{"formula": "reaction Ti(CH3)2(Cp)* → Ti(CH3)(Cp)* + CH3* on C49-TiSi2(021)", "xc": "non-spin-polarized r2SCAN+rVV10//rev-vdW-DF2", "remark": "the same calculation in rev-vdW-DF2 missed its lab check; these minima needn't be the lowest", "forward activation energy from the local minimum immediately preceding the transition state [eV]": 0.269, "reverse barrier height measured from the first local minimum past the saddle point [eV]": 0.670}
{"formula": "the reaction CH3CNHC* → CH3CNC* + H* on Ru(0001)", "xc": "non-spin-polarized r2SCAN+rVV10//rev-vdW-DF2", "remark": "the same calculation in rev-vdW-DF2 missed its lab check; these minima needn't be the lowest", "forward activation energy from the local minimum immediately preceding the transition state [eV]": 1.093, "reverse barrier height measured from the first local minimum past the saddle point [eV]": 0.882}
{"formula": "elementary step CH3CNCH3* → CH3NCCH2* + H* on the Al3Sc(111) surface", "xc": "non-spin-polarized r2SCAN+rVV10//rev-vdW-DF2", "remark": "the same calculation in rev-vdW-DF2 missed its lab check; these minima needn't be the lowest", "forward activation energy from the local minimum immediately preceding the transition state [eV]": 0.885, "reverse barrier height measured from the first local minimum past the saddle point [eV]": 0.772}
{"formula": "the reaction BBB* → B2* + B* on NiSi2(111)", "xc": "non-spin-polarized r2SCAN+rVV10//rev-vdW-DF2 in VASP", "remark": "the same calculation in rev-vdW-DF2 missed its lab check; these minima needn't be the lowest", "forward activation energy from the local minimum immediately preceding the transition state [eV]": 0.758, "reverse barrier height measured from the first local minimum past the saddle point [eV]": 0.452}